Simulation summary

| Crystal | Symmetry | System | Theory | Remark | Result |
|---|---|---|---|---|---|
| 4Hc-TaSe2 | P63mc | - | r2SCAN+rVV10 | - | formation energy -0.9 eV/atom |
| HfZrO4 | P-4m2 | zirconium self-interstitial | r2SCAN with HSE06 band edges | further charges may be stable | transition level above valence band (+1/0) 4.36 eV; transition level below conduction band (+1/0) 1.60 eV |
| sulvanite Cu3VS4 | - | copper self-interstitial | HSE06 | - | transition level above valence band (+1/0) 1.22 eV; transition level below conduction band (+1/0) 0.82 eV |
| SrZn4Ge3 | P4/mmm | (102) surface, ending in Zn over Ge | r2SCAN | - | work function 4.0 eV |
| monoclinic Ga2O3 | - | pair made of gallium-site silicon and oxygen-site sulfur | HSE06 | - | net spin moment (charge +3) 0 μB; net spin moment (charge +1) 0 μB |
| KDyS2 | R-3m | dysprosium-site magnesium | r2SCAN+rVV10 with HSE06 band edges | 4f levels left out | transition level above valence band (0/-1) 0.59 eV; transition level below conduction band (0/-1) 2.62 eV |
| Ba3HfF10 | Cmcm | barium-site samarium, Wyckoff 4c, x = 0, y = 0.11, z = 0.25 | r2SCAN with HSE06 band edges | further charges may be stable | unpaired electrons outside 4f shells (charge +1) 0.00; unpaired electrons outside 4f shells (charge 0) 1; unpaired electrons outside 4f shells (charge -2) 1; unpaired electrons outside 4f shells (charge -3) 0.00 |
| hcp Co | P63/mmc | (0001) surface, ending in Co over Co | r2SCAN | - | moment within spheres of topmost atoms (Co) 1.96 μB |